Simulation summary

We ran PET-MAD-S 1.6 (machine-learned potential) on β-Sn3N4 and found that its formation energy per atom is 0.20 eV per atom. We ran PBE+U on Rb2CuFeF6 (rubidium copper iron fluoride) in I4/mmm and found that its formation energy per atom is -2.57 eV per atom. When ReWS2Te2 in P-6m2 is calculated with PBE+D3(BJ), the calculated density is 9.573 g/cm³, the mean nearest-neighbor separation is 2.569 Å, the a-axis lattice constant is 3.242 Å, the cell parameter along the c axis is 13.14 Å and the mean distance d_avg of the 6 nearest atoms from the W site is 2.428 Å. When NbTiO4 (niobium titanium oxide) in P4/mmm (uniaxially strained by -0.8% along [001]) is calculated with GGA-PBEsol, the near-Fermi-level density of states (DOS, window half-width ≈ 0.2 eV) is 0.616 states/eV per atom, the spin polarization around the Fermi energy is 90.94 %, the maximum spin magnetic moment on a single atom is 0.374 μ_B, the strain energy per atom is 1.047 meV atom⁻¹ and the uniaxial stress (tension positive) is -4.245 GPa. We ran SevenNet-0 (machine-learned potential) on TiSiO4 in F-43m and found that its Voigt–Reuss–Hill shear modulus is 24.45 GPa, its polycrystalline Young's modulus (Hill) is 68.61 GPa, its ν_VRH is 0.403, its polycrystalline longitudinal elastic wave velocity v_l is 9.002 km/s, its v_t (polycrystal) is 3.631 km/s and its Debye temperature from elastic wave velocities is 444.6 K. When AlAuTeSe in P4/nmm (-1% biaxial strain parallel to (001)) is calculated with rev-vdW-DF2, the near-Fermi-level density of states (DOS, window half-width ≈ 0.2 eV) is 0.230 states/eV per atom, the strain energy per atom is 2.387 meV atom⁻¹ and the mean in-plane stress σ_∥ (positive = tensile) is -1.523 GPa. When W4Mo3 in C2/m (+1.5% uniaxial strain along [001]) is calculated with PET-OMat-S (machine-learned potential), the V/N is 16.1 A^3/atom. When B3SbN2As2 in P3m1 (constrained to the B3AlN2As2 lattice) is calculated with GGA-PBEsol, the near-Fermi-level density of states (DOS, window half-width ≈ 0.2 eV) is 0.211 states/eV per atom. When ZrTaN2 (zirconium tantalum nitride) in P-3m1 is calculated with GGA-PBEsol, the formation energy per atom is -1.33 eV per atom. When K5Cl3Br2 in R-3m is calculated with PET-OMAD-S (machine-learned potential) (remark: without LO-TO splitting), the highest-frequency Γ mode without LO–TO splitting is 184 cm-1. When Ti in Im-3m is calculated with TPSS (remark: doubtful: it includes the strain energy of another functional's geometry), the E − E_hcp is 109.9 meV atom⁻¹. We ran MACE-MPA-0 (machine-learned potential) on HfZr2Ti2N5 in R3m (+1.5% biaxial strain in the (0001) plane) and found that its V/N is 11.3 A^3/atom. When WAs2 in I4/mmm is calculated with GGA-PBE, the lowest optical-branch frequency at the BZ center (negative for an imaginary mode) is 108.4 cm-1. When Hf3CN2 in Immm (constrained to the Nb3CN2 lattice) is calculated with GGA-PBE, the mean nearest-neighbor separation is 2.213 Å and the mean distance d_avg of the 6 nearest atoms from the Hf site is 2.223 Å. When Rb4GaVF12 (rubidium gallium vanadium fluoride) in P-3m1 (uniaxially strained by +3% along [0001]) is calculated with GGA-PBEsol, the V/N is 17.5 A^3/atom. In experiments on Ga0.6In0.4As (alloy, F-43m), the band gap is 0.9 eV (polycrystal, direct, n-type, extrapolated to 0 K, optical absorption). When In2Ga3As5 in C2 is calculated with HSE06@PBE, the calculated smallest direct gap is 0.768 eV. When Hf3ZrSe8 in Amm2 is calculated with GGA-PBEsol, the calculated density is 7.560 g/cm³, the mean nearest-neighbor separation is 2.652 Å, the a-axis lattice constant is 4.570 Å, the lattice parameter b is 9.117 Å, the cell parameter along the c axis is 13.27 Å and the mean distance d_avg of the 2 nearest atoms from the Se site is 2.654 Å. When PtPd5Si3 (platinum palladium silicide) in Amm2 is calculated with LDA, the near-Fermi-level density of states (DOS, window half-width ≈ 0.2 eV) is 0.193 states/eV per atom. When Ti3VSi8 (titanium vanadium silicide) in Amm2 is calculated with LDA, the calculated band gap is 0.00 eV. When K3MgNi2F9 (potassium magnesium nickel fluoride) in P4/mmm is calculated with PBE+U, the maximum spin magnetic moment on a single atom is 1.850 μ_B. When Cu6SnMoS8 in Pm (+1% biaxial strain in the (001) plane) is calculated with GGA-PBEsol, the V/N is 18.5 A^3/atom. Measurements on ZnTe (F-43m) find a band gap of 2.26 eV (298 K). We ran GW (G0W0 from PBE) on ZnTe in F-43m and found that its calculated band gap is 1.95 eV. When a two-dimensional structure of ZrVS4 (zirconium vanadium sulfide) is calculated with GGA-PBE, the work function φ is 5.75 eV. When SnHfNO in R3m is calculated with rSCAN, the near-Fermi-level density of states (DOS, window half-width ≈ 0.2 eV) is 0.113 states/eV per atom. We ran HSE06@PBE on a two-dimensional structure of Sn2GeSe6 and found that its conduction band minimum below the vacuum level is 5.19 eV. When a sheet of HfSnS4 is calculated with GGA-PBE, the a-axis lattice constant is 3.663 Å, the lattice parameter b is 6.437 Å, the mean nearest-neighbor separation is 2.565 Å and the vertical height h between the lowest and highest atoms is 2.927 Å. We ran GGA-PBE on Al4N3P in Pm (+1.5% biaxial strain parallel to (001)) and found that its longest N–neighbour distance in the first coordination sphere is 2.024 Å and its lattice strain perpendicular to the (001) planes is -0.988 %. When BaSrIrO4 (barium strontium iridium oxide) in I4mm is calculated with LDA (remark: doubtful: it includes the strain energy of another functional's geometry), the formation energy per atom is -2.36 eV per atom. When ZrTiN2 (zirconium titanium nitride) in P3m1 is calculated with r²SCAN, the V/N is 10.8 A^3/atom. Experiment gives NiAs (P63/mmc) a formation enthalpy of -73.3 kJ/mol (298.15 K). When NiAs (nickel arsenide) in F-43m is calculated with GGA-PBEsol, the formation energy per atom is 0.08 eV per atom. We ran r²SCAN on NbMoN2 (niobium molybdenum nitride) in Imm2 (+3% biaxial strain parallel to (001)) and found that its near-Fermi-level density of states (DOS, window half-width ≈ 0.2 eV) is 0.369 states/eV per atom, its strain energy per atom is 41.85 meV atom⁻¹ and its mean in-plane stress σ_∥ (positive = tensile) is 20.42 GPa. We ran PBEsol+D3(BJ) on InGa3SeS3 in P3m1 (-3% uniaxial strain along [0001]) and found that its strain energy per atom is 4.108 meV atom⁻¹ and its uniaxial stress (tension positive) is -1.950 GPa.